germanium dangling bond with two O back-bonds and one Ge back-bond near the GeO2/Ge(001) interface (model no. 2), 1.1 Å into the amorphous GeO2 from interface 1, total charge 0, reaction: Ge-H + HF → Ge-F + H2 by RPBE (remark: one path at one site in one model; not checked against measurements) => relative energy of the initial configuration (zero: neutral passivated defect alone + gaseous HF) 0.26 eV, energy of the activated complex (ref. charge-neutral passivated site alone and free HF) 1.88 eV, final-state energy EFS measured from the neutral passivated site and gas-phase HF at infinite separation 0.68 eV, reaction energy at infinite separation of reactants and products -0.30 eV